r2SCAN+rVV10 predicts that a free-standing (0001) film of hexagonal La₂O₃, space group P-3m1, 4 cation layers thick (3 HF adsorbed per side per 53 Å², (2×2) surface unit cell, indices of the 3.9 × 3.9 × 6.1 Å bulk cell) (remark: not checked against measurements; the film left that phase as it relaxed, and what it became depends on the search; the phase may yet survive in DFT) has an out-of-plane distance between metal-ion layers 1 and 2, numbered from each free surface and averaged over the two of 3.319 Å and an out-of-plane distance between metal-ion layers 2 and 3, numbered from each free surface and averaged over the two of 3.154 Å.